Calculated properties

[r2SCAN+U] ludwigite-type Cu2FeO2(BO3): shear modulus = 56 GPa, Young's modulus = 149 GPa
[DFT (r2SCAN)] CaAl2S4 (Fddd): shear modulus = 27 GPa, Young's modulus = 68 GPa
[r2SCAN+U] triclinic Li3Cr2(PO4)2F2 (P-1): shear modulus = 54 GPa, Young's modulus = 134 GPa
[r2SCAN+rVV10] cubic Li2AuBi (F-43m): shear modulus = 16 GPa, Young's modulus = 43 GPa
[DFT (r2SCAN)] orthorhombic ordered Sn0.5Ge0.5O2 (Cmmm): shear modulus = 118 GPa, Young's modulus = 302 GPa
[DFT (r2SCAN)] cubic Ti3Co5 (Im-3m): shear modulus = 79 GPa, Young's modulus = 204 GPa
[DFT (r2SCAN)] hexagonal GdMgPd (P-62m): shear modulus = 23 GPa, Young's modulus = 62 GPa
[r2SCAN+U+rVV10] triclinic Fe3H9S2O15 (P1): shear modulus = 41 GPa, Young's modulus = 100 GPa